Simulation summary

Task: estimate the r2SCAN+U+rVV10 result for NH₄Ti(C₂O₄)₂·2H₂O in P6₄22.
Answer: gap slope with pressure -99.5 meV/GPa, calculated gap slope with log volume 4.81 eV and hydrostatic bulk modulus 48.4 GPa

Task: estimate the DFT-HSE06 result for C₁₇H₁₈Br₂N₂O in C2/c.
Answer: calculated least direct gap 2.94 eV and calculated band gap with spin-orbit coupling 2.90 eV

Q: What does r2SCAN+rVV10 give for C₁₈H₁₆BrN in P1̄?
A: The distance to the next valence band is 0.08 eV.

Task: estimate the r2SCAN+U shifted to the HSE06 gap result for Bi₂NiAlO₆ in R3.
Answer: calculated onset above band gap 0.29 eV, onset of direct absorption at 10 per μm 1.30 eV, direct absorption at 589 nm 31 per μm and efficiency of an ideal solar cell 0.5 μm thick by direct absorption 23.3 %

Q: What does r2SCAN+U give for HgNiOsO6 in P312?
A: The distance to the next valence band of its spin is 0.35 eV.

Q: What does r2SCAN + SOC give for Lu2NBr3 in C2/m?
A: The valence spin splitting is 0.00 meV, the valence spin splitting coefficient α is 0.00 eV Å, the conduction spin splitting is 0.00 meV and the conduction spin splitting coefficient α is 0.00 eV Å.

Task: estimate the r2SCAN+rVV10 result for NOClF4 in I4cm.
Answer: gap slope with pressure 87.1 meV/GPa, calculated gap slope with log volume -2.04 eV, calculated least direct gap slope with log volume -2.04 eV and hydrostatic bulk modulus 23.5 GPa

Task: estimate the DFT-HSE06 result for C₃₂H₃₆Al₂Cl₂CrN₂S₂ in P1̄.
Answer: calculated band gap 3.77 eV

Q: What does DFT-r2SCAN give for Rh₂AgSn in Fm3̄m (remark: metallic, and in good metals electrons carry most of the heat)?
A: The electronic thermal conductivity by Wiedemann Franz at 300 K is 140 W/(m K), the bulk over shear modulus is 3.00, the longitudinal sound speed is 4.83 km/s, the transverse sound speed is 2.32 km/s, the mean sound speed is 2.61 km/s, the Debye temperature is 309 K and the minimum lattice thermal conductivity is 0.83 W/(m K).

Q: What does DFT-r2SCAN give for Ba₃MnN₃ in P6₃/m?
A: The states at the Fermi level per eV per atom of its element (Ba 5d) is 0.18, the states at the Fermi level per eV per atom of its element (Mn 3d) is 0.85 and the states at the Fermi level per eV per atom of its element (N 2p) is 0.25.

Q: What does r2SCAN+U shifted to the HSE06 gap give for Co₂O(PO₄) in C2/c?
A: The refractive index at 589 nm (nearly perpendicular to the bc plane) is 2.13, the refractive index at 589 nm (along b) is 2.29 and the refractive index at 589 nm (at 4° from c) is 2.86.

Task: estimate the r2SCAN+rVV10 result for SrCaSe₂ in P4/nmm.
Answer: formation energy -2.34 eV/atom

Task: estimate the DFT-r2SCAN result for ZrTiAl₂ in P4/mmm.
Answer: mean Bader charge (Zr) 0.72 e, mean Bader charge (Ti) 0.81 e and mean Bader charge (Al) -0.77 e

Task: estimate the DFT-r2SCAN result for Ca₂RhIn₃ in P6₃/mmc.
Answer: electrons per atom (filled shells, Rh 4d) 8.6, band centre from the Fermi level (filled shells, Rh 4d) -1.83 eV, electrons per atom (filled shells, In 5s) 1.2, band centre from the Fermi level (filled shells, In 5s) -5.72 eV, electrons per atom (filled shells, In 5p) 2.6 and band centre from the Fermi level (filled shells, In 5p) -2.53 eV

Task: estimate the r2SCAN+rVV10 result for K₂ReCl₅F in I4mm.
Answer: distance to the next valence band of its spin 0.16 eV

Task: estimate the r2SCAN+rVV10 result for Tl3Y2NpS6 in C2/m.
Answer: volume 26.2 Å³/atom

Q: What does DFT-r2SCAN give for CaPdAgIn in F4̄3m?
A: The interband ε2 (3 eV) is 4.9 and the interband ε2 (5 eV) is 5.8.

Q: What does r2SCAN+rVV10 give for C₁₆H₁₆O₅ in P2₁?
A: The mean electron effective mass is 13.00 m_e.

Q: What does DFT-r2SCAN give for HfNbAu in P4/nmm?
A: The states at the Fermi level per eV per atom of its element (Hf 5d) is 0.77, the states at the Fermi level per eV per atom of its element (Nb 4d) is 0.99 and the states at the Fermi level per eV per atom of its element (Au 5d) is 0.069.

Q: What does DFT-r2SCAN give for Mg7Zr in Fm-3m (remark: metallic, and in good metals electrons carry most of the heat)?
A: The bulk over shear modulus is 2.43, the longitudinal sound speed is 5.47 km/s, the transverse sound speed is 2.82 km/s, the mean sound speed is 3.16 km/s, the Debye temperature is 333 K and the minimum lattice thermal conductivity is 0.77 W/(m K).

Q: What does DFT-HSE06 give for CsAgCaBr₄ in P2₁/m?
A: The calculated least direct gap is 4.47 eV and the calculated band gap with spin-orbit coupling is 4.39 eV.

Q: What does DFT-r2SCAN give for BaAg₂MgV₂O₈ in P3̄?
A: The calculated least direct gap slope with log volume is 0.93 eV and the hydrostatic bulk modulus is 90.8 GPa.

Task: estimate the DFT-r2SCAN result for PaF₄ in P4̄2₁c.
Answer: sizes of spin moments (with spin-orbit coupling, Pa) 0.75 μB and net spin moment (with spin-orbit coupling) 0.92 μB per formula unit

Task: estimate the DFT-r2SCAN result for LaMnAs₂ in P4/nmm.
Answer: field gradient Vzz (La) -5.52 ×10²¹ V/m², field gradient's asymmetry (La) 0.13, quadrupole coupling size (La) 27.5 MHz, highest NQR line (La) 5.89 MHz, field gradient Vzz (Mn) 1.02 ×10²¹ V/m² and field gradient's asymmetry (Mn) 0.34